Computed values

Calculations on wurtzite GaN with 41.7% Gd on the cation sublattice (relaxed lattice parameters and positions (zero stress), one Ga28Gd20N48 SQS, no configurational averaging) with r2SCAN+rVV10 yield an effective coordination number around Ga of 3.9, an average first-shell bond length of Ga of 1.982 Å, an effective coordination number around Gd of 4.0, an average first-shell bond length of Gd of 2.266 Å, an effective coordination number around N of 3.5 and an average first-shell bond length of N of 2.050 Å.